First-principles data

Task: estimate the harmonic transition-state theory on optB88-vdW//rev-vdW-DF2 result for the surface reaction CH3OH_ads → CH2OH_ads + H_ads on Ru(0001) with 9.8 × 10¹⁴ cm⁻² of preadsorbed CO (1.02 nm² cell) (remark: the same calculation in rev-vdW-DF2 missed its lab check on clean surfaces' barriers; any barrier to entering the layer is left out).
Answer: log10 of the reaction probability per collision from the gas (300 °C, if the layer doesn't block it) -5.6

Q: What does harmonic transition-state theory on rev-vdW-DF2 give for the reaction MoHCp(CO)3* → MoH(cyclo[CCHCHCHCH])(CO)3* + H* on Mo(110) precovered with 1.7 (Cp) per nm² (1.75 nm² cell) (remark: this method missed its lab check on clean surfaces' barriers; the barrier may be too high, as the path starts above the reactants' lowest state; may be too fast, as any rise to the separated fragments isn't counted)?
A: The log10 of the reaction probability per collision from the gas (300 °C, if the layer doesn't block it) is 0.0.